First-principles data

fluorinated (-111) face of monoclinic-phase HfO2 carrying 18.3 fluorine atoms per square nanometer, Mo atom (bonded to 2 O and 2 Cl, and to F of the surface) of intact adsorbed MoO2Cl2, at a coverage of 0.76/nm² by HSE06 ΔSCF on r2SCAN+rVV10 geometries (remark: its lab check passed, but had no case like this; the surface is metastable, as it has a lower form; its calibration, in a metal, may not carry over; a bond of the surface opens; less sure, as electrons probably drifted into a level that the hole pulls down; functionals disagree widely; less sure for a transition metal in a compound) → Mo 3d5/2 BE (vs. E_vac of the adsorbate-free surface, one-point calibration to experiment) 240.60 eV
polar orthorhombic (Pca21) HfO2 with Ce on 9.38% of the cation sites, cell and ions relaxed to zero stress, single Hf29Ce3O64 SQS cell by DFT-LDA → ⟨ε^S⟩, static relative permittivity 23.2, εaa(0) at fixed strain, a being the long axis 20.5, ε22^S (static) 25.1, static dielectric constant along the polar c axis at fixed strain 23.9